First-principles data

formula & symmetry & case & functional & calculated smallest direct gap [eV] \\
\hline
sulphur & C2/c & (100) in-plane biaxial strain of +1.5%, no out-of-plane cell relaxation & TPSSh & 3.149 \\
CdGeCl4 & C2/m & - & HSE06 & 4.194 \\